Crystal  Space group  System  Method  Remark  Defect formation energy [eV]
Cd4ZnTe5  Cm  point defect Va_Te^{×} (site 2 of 5), 30-atom cell, μi = μi(pure element)  PET-OMAD-S (machine-learned potential)  -  2.43
CuPt-ordered InGaSb2  R3m  neutral Ga vacancy, 28-atom cell, from the pure elements  PBEsol  doubtful: it includes the strain energy of another functional's geometry  2.18
MoCr2Si6  C222  point defect Va_Mo^{×}, 36-atom cell, μi = μi(pure element)  LDA  doubtful: it includes the strain energy of another functional's geometry  3.27
InGa2Al3N6  P3m1  point defect In_i^{×}, 36-atom cell, μi = μi(pure element)  PBEsol  -  6.71
rock-salt yttrium antimonide  Fm-3m  point defect Sb_i^{×}, yttrium-rich, 32 atoms/cell  PBE  doubtful: it includes the strain energy of another functional's geometry  6.81
HfZr2TiO8  C222  point defect Va_O^{×} (next to 1 Ti and 2 Zr), 36-atom cell, μi = μi(pure element)  r2SCAN+rVV10  -  6.31
wurtzite AlAs  P63mc  neutral As vacancy, 72-atom cell, Al-rich  r2SCAN+D4  doubtful: it includes the strain energy of another functional's geometry  3.49
NaTlSb2Te4  P-1  point defect Tl_Te^{×} (next to 2 Na, 3 Sb and 1 Tl), 32-atom cell, μi = μi(pure element)  MACE-MPA-0 (machine-learned potential)  -  1.18
GaIn5N6  P3m1  point defect Va_N^{×} (site 5 of 6), 36-atom cell, μi = μi(pure element)  PBE  -  1.52
NbWS2Se2  P-6m2  point defect Va_Nb^{×}, 24-atom cell, μi = μi(pure element)  PET-MAD-S 1.6 (machine-learned potential)  doubtful: it includes the strain energy of another functional's geometry  4.50
HfSnPtSe6  P3m1  neutral Hf-on-Pt antisite, 36-atom cell, from the pure elements  r2SCAN+rVV10  doubtful: it includes the strain energy of another functional's geometry  -2.16
Sb4SSe5  -  neutral Se vacancy (site 1 of 3) in a sheet, 20-atom cell, from the pure elements  PBE  doubtful: it includes the strain energy of another functional's geometry  1.59
Ga3Al3NP5  Cm  point defect P_Ga^{×} (next to 2 N and 2 P), 36-atom cell, μi = μi(pure element)  PET-MAD-S 1.6 (machine-learned potential)  -  1.77
ZrTa2C3  Immm  point defect Va_Zr^{×}, 30-atom cell, μi = μi(pure element)  r2SCAN  -  5.29
nitratine (sodium nitrate)  R-3c  point defect Va_Na^{×}, 40-atom cell, μi = μi(pure element)  LDA  doubtful: it includes the strain energy of another functional's geometry  5.27
LiBO2  P21/c  neutral O vacancy (4-fold site), 32-atom cell, from the pure elements  r2SCAN+rVV10  doubtful: it includes the strain energy of another functional's geometry  6.93
LuNaSSe  I4_1md  point defect Va_S^{×}, 32-atom cell, μi = μi(pure element)  PBE+D3  doubtful: it includes the strain energy of another functional's geometry  4.93
B2 IrAl  -  point defect Va_Al^{×}, aluminum-rich, 32 atoms/cell  PBEsol  -  2.11
TiTaSi2  R-3m  point defect Va_Si^{×}, 28-atom cell, μi = μi(pure element)  PBE  -  1.40
Cu2InAlO4  P-3m1  point defect Al_In^{×}, 32-atom cell, μi = μi(pure element)  revPBE+D3(BJ)  doubtful: it includes the strain energy of another functional's geometry  -3.93
enargite-type copper thiophosphate  -  point defect P_i^{×}, 32-atom cell, μi = μi(pure element)  PBE+D3  doubtful: it includes the strain energy of another functional's geometry  1.77
RuRh  R-3m  neutral O interstitial, 32-atom cell, Ru-rich  PBE  -  1.56
bismuth oxysulfide  Fmmm  point defect Va_S^{×}, 25-atom cell, μi = μi(pure element)  r2SCAN  -  3.12
Sb4S3Te3  Cm  point defect H_i^{×}, 30-atom cell, μi = μi(pure element)  r2SCAN+D4  doubtful: it includes the strain energy of another functional's geometry  1.36
In3GaAl2P6  P-4m2  point defect Va_P^{×} (site 3 of 3), 24-atom cell, μi = μi(pure element)  PBE  -  2.61
sodium antimonite  C2/c  point defect Va_O^{×}, 32-atom cell, μi = μi(pure element)  PBEsol  -  3.75
WZ indium(III) arsenide  -  point defect As_In^{×}, arsenic-rich, 36 atoms/cell  SevenNet-l3i5 (machine-learned potential)  -  0.73
alpha-dicobalt silicide  -  point defect Co_Si^{×}, silicon-rich, 24 atoms/cell  MACE-MPA-0 (machine-learned potential)  -  2.80
chalcopyrite zinc germanium arsenide  -  point defect Va_As^{×}, 32-atom cell, μi = μi(pure element)  SevenNet-0 (machine-learned potential)  -  1.52
HfSnS2Se2  P3m1  point defect Se_S^{×} (next to 3 Sn), 24-atom cell, μi = μi(pure element)  PBE+D3(BJ)  -  0.24
SnGeSiN4  Pm  point defect Sn_Ge^{×} (site 1 of 2), 28-atom cell, μi = μi(pure element)  PBEsol  -  1.46
TiZrN2  P4/mmm  point defect B_i^{×}, 32-atom cell, μi = μi(pure element)  PBE  doubtful: it includes the strain energy of another functional's geometry  4.66